Calculated properties

a free-standing (101) film of 6 cation layers cut from anatase (I41/amd) TiO2, 2×1 cell, bare, doped with 2 Gd for Ti and 1 O vacancy per 39 Å² cell, dopants in the second cation layer by LDA on r2SCAN+rVV10 geometries (remark: not checked against measurements) → solution energy (taking up bixbyite Gd2O3 and giving off rutile TiO2) 0.874 eV per Gd, ΔE_vac(doped) − ΔE_vac(undoped) with ΔE_vac taken as dopant-side face minus far face -0.46 eV
free-standing (111) slab of polar orthorhombic (Pca21) Hf₀.₅Zr₀.₅O₂ with 6 cation layers, polar axis c, Hf and Zr in alternate planes, with 1 × (OH⁻ added on the positive face and H⁺ added on the negative face), doped with 2 Gd for Hf and 1 O vacancy per 45 Å² cell, dopants in the outermost cation layer at the polarization's negative face by r2SCAN on r2SCAN+rVV10 geometries (remark: not checked against measurements; includes a lasting rearrangement of the host) → solution energy with chemical potentials set by bixbyite-type Gd₂O₃ and m-HfO₂ -0.511 eV per Gd